First-principles data

Ba3Sc4O9 [R-3m], La_Ba, site 6c at 0 0 0.42, in the growth that favours it most by r2SCAN with HSE06 band edges → defect formation enthalpy with the Fermi energy at midgap -0.62 eV
Ca2ZnN2 [I4/mmm], Mn_Zn, in the growth that favours it most by r2SCAN with HSE06 band edges (remark: further charges may be stable) → defect formation enthalpy with the Fermi energy at midgap 0.93 eV
zircon-type ScAsO4 [I41/amd], Mn on Sc's site, in the growth that favours it most by r2SCAN with HSE06 band edges (remark: further charges may be stable) → defect formation enthalpy with the Fermi energy at midgap 0.82 eV
Ba2GaNbO6 [Fm-3m], Mg_Ga, in the growth that favours it most by r2SCAN with HSE06 band edges → defect formation enthalpy with the Fermi energy at midgap -0.18 eV
ilmenite-type LiNbO3 [R-3], Nb on Li's site, in the growth that favours it most by r2SCAN with HSE06 band edges (remark: further charges may be stable) → defect formation enthalpy with the Fermi energy at midgap -3.41 eV
Gd2S3-type Y2O3 [Pnma], interstitial Y, in the growth that favours it most by r2SCAN with HSE06 band edges (remark: further charges may be stable) → defect formation enthalpy with the Fermi energy at midgap 1.22 eV
HfTiO4 [P2/c], Nb on Ti's site, in the growth that favours it most by r2SCAN with HSE06 band edges (remark: further charges may be stable) → defect formation enthalpy with the Fermi energy at midgap -0.87 eV
CrVO4-type indium phosphate, Mg_In, in the growth that favours it most by r2SCAN with HSE06 band edges (remark: further charges may be stable) → defect formation enthalpy with the Fermi energy at midgap 0.62 eV
BaMgO2 [Cmcm], H_i, in the growth that favours it most by r2SCAN with HSE06 band edges → defect formation enthalpy with the Fermi energy at midgap 0.69 eV
ordered Sr0.5Ca0.5Se [P4/nmm], Sr_i, in the growth that favours it most by r2SCAN+rVV10 with HSE06 band edges (remark: further charges may be stable) → defect formation enthalpy with the Fermi energy at midgap 1.24 eV
Al6C3N2 [R-3m], B_C, site 3a at 0 0 0, in the growth that favours it most by r2SCAN with HSE06 band edges (remark: Its formation energy is below zero at every Fermi level, so either the crystal takes up this defect in bulk, or a competing phase that would limit it isn't listed) → defect formation enthalpy with the Fermi energy at midgap -0.33 eV
cubic perovskite barium zirconate, Cl_O, in the growth that favours it most by r2SCAN with HSE06 band edges (remark: further charges may be stable) → defect formation enthalpy with the Fermi energy at midgap 0.78 eV
Sr2LaGaO5 [Fmmm], Mg_Ga, in the growth that favours it most by r2SCAN with HSE06 band edges → defect formation enthalpy with the Fermi energy at midgap -0.04 eV
indium nitride (InN), In_i, in equilibrium with the phases into which the crystal would decompose by r2SCAN with HSE06 band edges (remark: further charges may be stable) → defect formation enthalpy with the Fermi energy at midgap 1.71 eV
CaP4O11 [Cmce], Gd on Ca's site, in the growth that favours it most by r2SCAN with HSE06 band edges (remark: further charges may be stable) → defect formation enthalpy with the Fermi energy at midgap 0.62 eV
ZnTiF6 [R-3], Al on Ti's site, in the growth that favours it most by r2SCAN with HSE06 band edges (remark: further charges may be stable) → defect formation enthalpy with the Fermi energy at midgap 0.42 eV
delafossite cuprous aluminate [R-3m], Cu_Al, in the growth that favours it most by r2SCAN with HSE06 band edges → defect formation enthalpy with the Fermi energy at midgap 0.09 eV
yttrium orthovanadate (YVO4) [Cmcm], antisite vanadium on the Y sublattice, in the growth that favours it most by r2SCAN with HSE06 band edges → defect formation enthalpy with the Fermi energy at midgap 0.40 eV
ordered Ba0.5Ca0.5Ga2O4 [Imm2], La_Ba, in the growth that favours it most by r2SCAN with HSE06 band edges (remark: further charges may be stable) → defect formation enthalpy with the Fermi energy at midgap -0.27 eV
Ba4Ti3O10 [Fmm2], Ba_i, in the growth that favours it most by r2SCAN with HSE06 band edges (remark: further charges may be stable) → defect formation enthalpy with the Fermi energy at midgap 2.49 eV
BaSr2O3 [P-3m1], La on Ba's site, in the growth that favours it most by r2SCAN with HSE06 band edges (remark: further charges may be stable) → defect formation enthalpy with the Fermi energy at midgap -1.57 eV
YSc3O6 [Ia-3], interstitial Sc, in the growth that favours it most by r2SCAN with HSE06 band edges (remark: further charges may be stable) → defect formation enthalpy with the Fermi energy at midgap -2.35 eV
hexagonal perovskite Ba3MgSb2O9, W_Sb, in the growth that favours it most by r2SCAN with HSE06 band edges → defect formation enthalpy with the Fermi energy at midgap -0.16 eV
open-framework Si (Si24) [Cmcm], C on Si's site, site 8f at 0 0.03 0.09, in the growth that favours it most by r2SCAN with HSE06 band edges → defect formation enthalpy with the Fermi energy at midgap 2.17 eV